Calculated properties

## amorphous SiO₂ surface model (OH coverage = 4.1 nm⁻²), band of the Si-O stretch of OH bonded to Si (the 3rd highest in wavenumber of 3 such; 2 modes per cell) at the reacting site after the step O-SiHCl2* + H2O → O-SiHCl(OH)* + HCl (earlier: SiHCl3 binds at O-H and loses Cl as HCl), in-plane cell area of 1.5 nm²
rev-vdW-DF2 results
remark: not checked against measurements; one small patch, and a learned potential made the glass; the product may have lower forms
absolute IR intensity A per cell (E-field perpendicular to the surface): 11 km/mol